Computed values

At the LDA level, ordered Mg0.75Zn0.25Se (space group P-43m) shows a direction-averaged hole mass mh (harmonic mean) of 0.406 m₀ and a ΔE_mix vs. F-43m ZnSe and F-43m MgSe of 13.16 meV per atom.
According to PBEsol, InWN3 (space group P21/m) has a direction-averaged hole mass mh (harmonic mean) of 1.856 m₀, a VRH shear modulus G of 38.34 GPa, a modulus of elasticity (Hill average) of 101.1 GPa, an ω_max(Γ) of the simulation cell of 924.9 cm^-1, a VRH Poisson's ratio of 0.319 and a vL (polycrystal) of 4.405 km s⁻¹.